First-principles data

We ran r²SCAN+rVV10 on a Ta atom (in C16H40N4Ta, which has no bond to the surface; bonded to 4 N) of reacted Ta(NtBu)(NEt2)3 (turned into C16H40N4Ta (with H from the slab, with no bond to the surface)) on (0001) face of beta-Si3N4 bearing 6.0 OH and 6.0 NH species per square nanometre (surface concentration Γ = 0.67 nm⁻²) (remark: the surface is metastable, as it has a lower form; other products may be lower) and found that its shortest bond length Ta-N is 1.77 Å, its longest bond length Ta-N is 2.17 Å and its height above the adsorbate-free surface's top heavy atom is 3.8 Å.